Computed values

Formula, Functional, Remark, Harmonic phonon specific heat at 100 K [J/g·K], Harmonic phonon specific heat at 150 K [J/g·K], Harmonic phonon specific heat at 200 K [J/g·K], Harmonic phonon specific heat at 250 K [J/g·K], Harmonic phonon specific heat at 300 K [J/g·K], Harmonic phonon specific heat at 400 K [J/g·K]
amorphous Ta73Ni27, r²SCAN, a learned potential made the glass; some cells are partly ordered, 0.121, 0.143, 0.153, 0.159, 0.161, 0.165